{"compound": "GaN (gallium nitride)", "system": "complex of a Ca-on-Ga substitution and a Mn-on-Ga substitution, charge +1, spin 1, about Cs symmetry, nucleus: Ca with 4 N at 2.21 to 2.29 Å, part of the defect, 3.18 Å from the atom with the most spin", "method": "DD-PBE0 on HSE06 geometries", "CQ(⁴³Ca) [MHz]": -2.15, "net unpaired spin inside the atomic Voronoi polyhedron [electrons]": 0.004}
{"compound": "wurtzite AlN", "space_group": "P63mc", "system": "Ca on Al's site next to Ca on Al's site, charge 0, spin 1, about C1 symmetry, nucleus: Ca with 4 N at 2.18 to 2.25 Å, part of the defect, 2.21 Å from the atom with the most spin", "method": "HSE06 hybrid DFT", "CQ(⁴³Ca) [MHz]": -3.30, "asymmetry parameter of the electric-field-gradient (EFG) tensor": 0.62, "net unpaired spin inside the atomic Voronoi polyhedron [electrons]": 0.046, "l = 0 projected spin population in the atom's PAW sphere [electrons]": 0.005, "net p-electron spin within the atom's projector augmented-wave sphere [electrons]": 0.013, "Nd↑ − Nd↓ in the atom's PAW sphere [electrons]": 0.030}